Calculated properties

| crystal | symmetry | functional | lattice constant a [angstrom] | b-axis lattice constant [angstrom] | lattice parameter c [angstrom] | ρ_calc [g/cm3] | mean NN distance [angstrom] | average distance from Co to its 6 nearest neighbors [angstrom] |
|---|---|---|---|---|---|---|---|---|
| Ag1 Co1 Te4 | P2/m | r2SCAN | 5.289 | 3.973 | 7.409 | 7.227 | 2.601 | 2.585 |